Q: What does r²SCAN give for the (101) surface of LiCaLaWO6 in P-1?
A: The surface energy is 0.87 J/m².

Q: What does PBEsol give for a neutral N monovacancy (V$_\text{N}$) in uranium zirconium nitride (UZrN$_{2}$) in R$\bar{3}$m?
A: The change of the net moment by a vacancy is 0.76 μB.

Q: What does PBEsol give for Cs$_{3}$CuWSeS$_{4}$ in P2$_{1}$/m?
A: The magnetic moment is 0.00 μB per atom.

Task: estimate the r²SCAN result for CsLaCo2Ni2As4 in P-4m2.
Answer: largest atomic moment 1.54 μB, magnetisation 0.00 T, size of the spin polarisation at Fermi level 0.00 % and lead of parallel spins over the best other order -28 meV per magnetic atom